| Formula | Symmetry | System | Theory | Remark | Result | measured |
|---|---|---|---|---|---|---|
| TiSiC₂ | #156 | +0.8% biaxial strain in the (11-20) plane | PBEsol | without LO-TO splitting | highest zone-center phonon 714 cm-1 | - |
| Ga₆AlP₃As₄ | #160 | +1% biaxial strain in the (0001) plane | SevenNet-l3i5 (machine-learned potential) | - | volume 22.8 Å³/atom | - |
| Cd3Cu3S5Se | Cm | - | PET-OMat-S (machine-learned potential) | without LO-TO splitting | highest zone-center phonon 300 cm-1 | - |
| ZnS (zinc sulphide) | #186 | +3.38% shear strain between [1-100] and [0001] | mBJ | - | calculated smallest direct gap 3.604 eV | unstrained ZnS (zincblende, F-43m): band gap = 3.66 eV (300 K) |